First-principles data

When the (320) face of zinc titanium nitride [Pna2_1, orthorhombic] is calculated with r2SCAN+rVV10 (remark: may be polar), the surface energy σ is 2.1 J/m^2.
We ran r²SCAN on the (001) surface of NaZnP [P4/nmm] and found that its surface energy σ is 0.3 J/m^2.
We ran r2SCAN+rVV10 on the (331) face of LiRhAl2 [Fm-3m, cubic] and found that its surface energy σ is 1.6 J/m^2.
We ran r²SCAN on the (001) face of Pb16Zn4Ti3GeNb8O48 [Cm, monoclinic] and found that its surface energy σ is 0.8 J/m^2.
When the (111) surface of InAsO4 [Cmcm] is calculated with r²SCAN, the surface energy σ is 0.9 J/m^2.
When the (130) face of monocalcium aluminate [Cmcm, orthorhombic] is calculated with r²SCAN, the surface energy σ is 0.9 J/m^2.
We ran r²SCAN on the (210) face of B2 IrAl and found that its surface energy σ is 2.4 J/m^2.
We ran GGA-PBEsol on the (102) surface of NbP [I41md] and found that its surface energy σ is 2.6 J/m^2.
We ran r²SCAN on the (101) face of ZrRhGe [Pnma, orthorhombic] and found that its surface energy σ is 1.8 J/m^2.
We ran r²SCAN on the (100) face of perovskite lanthanum lutetium oxide and found that its surface energy σ is 1.2 J/m^2.
When the (130) surface of MnAl2Ge [Cmcm] is calculated with r²SCAN, the surface energy σ is 1.1 J/m^2.
We ran r2SCAN+rVV10 on the (110) surface of Sc3GaN [Pm-3m] and found that its surface energy σ is 2.0 J/m^2.
When the (110) surface of LiHg2AlSe4 [I-4] is calculated with r2SCAN+rVV10, the surface energy σ is 0.6 J/m^2.
When the (012) face of Zr2O [Pbcn, orthorhombic] is calculated with r²SCAN, the surface energy σ is 2.0 J/m^2.
When the (111) face of MnAlCl6 [C2, monoclinic] is calculated with r2SCAN+rVV10, the surface energy σ is 0.2 J/m^2.
We ran r²SCAN on the (001) surface of Mg4Ga8Sn3SiN16 [I-4m2] (remark: may be polar) and found that its surface energy σ is 2.3 J/m^2.